{"compound": "TaRh", "space_group": "P2_1/m", "system": "Zr-for-Ta substitution, on 1 of 16 sublattice sites", "method": "hybrid DFT (HSE06)", "N(E) within ~0.4 eV of EF [states/eV per atom]": 0.534}
{"compound": "Zr4Co5RhNi6", "space_group": "Fmmm", "method": "PET-OMat-S (machine-learned potential)", "enthalpy of formation [eV atom⁻¹]": -0.35}
{"compound": "TaPtSe2Te2", "space_group": "P-3m1", "method": "LAK", "N(E) within ~0.4 eV of EF [states/eV per atom]": 0.344}
{"compound": "Fr4SbAs5", "space_group": "Cm", "method": "hybrid DFT (HSE06)", "harmonic average of the effective mass of holes over crystal directions [m_e]": 0.588, "mixing energy relative to Fr2Sb3 and Fr2As3 in the Fmmm structure [meV atom⁻¹]": 9.223}
{"compound": "Ti2RuFe2IrZnGa", "space_group": "I212121", "method": "MACE-MPA-0 (machine-learned potential)", "enthalpy of formation [eV atom⁻¹]": -0.43}
{"compound": "Fr2NaTlCl6", "space_group": "Fm-3m", "method": "PET-MAD-S 1.6 (machine-learned potential)", "G_VRH [GPa]": 15.16, "E_VRH [GPa]": 38.22, "stiffness matrix element C11 [GPa]": 50.23, "stiffness matrix element C12 [GPa]": 14.82, "stiffness matrix element C44 [GPa]": 13.66, "Poisson's ratio (Voigt–Reuss–Hill average)": 0.261}
{"compound": "Zr6RuSn2", "space_group": "P-62m", "system": "neutral Sn vacancy defect, 27-site supercell", "method": "DFT (r2SCAN)", "N(E) within ~0.4 eV of EF [states/eV per atom]": 0.992}
{"compound": "HfTiCo2Cu2Al2", "space_group": "P-4m2", "system": "neutral Al on the Cu site, 32-site supercell", "method": "HSEsol", "N(E) within ~0.4 eV of EF [states/eV per atom]": 0.508}
{"compound": "β-PbO", "space_group": "Pbcm", "system": "Hf-for-Pb substitution, on 1 of 16 sublattice sites", "method": "rVV10", "ΔE_sub [eV]": -2.59}
{"compound": "Mg2Ge2PSb3", "space_group": "C2", "method": "DFT (r2SCAN)", "V/N [Å^3/atom]": 28.7}
{"compound": "ordered GaP0.8Sb0.2", "space_group": "Cm", "system": "neutral P vacancy defect (site 3 of 4), 30-atom supercell, referenced to the pure elements", "method": "DFT (r2SCAN)", "remark": "doubtful", "energy of formation [eV]": 3.74}
{"compound": "Sn2GeSe3", "space_group": "P3m1", "method": "hybrid DFT (HSE06)", "calculated min. direct gap [eV]": 0.414}
{"compound": "InGa2N3", "space_group": "Pmn2_1", "system": "Pb-for-In substitution, on 1 of 4 sublattice sites", "method": "DFT (r2SCAN)", "ΔE_sub [eV]": 2.46}
{"compound": "Rb2SnI6", "space_group": "P2_1/c", "method": "DFT (r2SCAN)", "remark": "doubtful", "harmonic average of the effective mass of holes over crystal directions [m_e]": 1.731}
{"compound": "FePdNi", "space_group": "P-6m2", "method": "DFT (PBEsol)", "magnetization M [μB/atom]": 1.27}
{"compound": "Ga4Al2P4SbAs", "space_group": "Cmmm", "method": "DFT (PBEsol)", "V/N [Å^3/atom]": 17.9}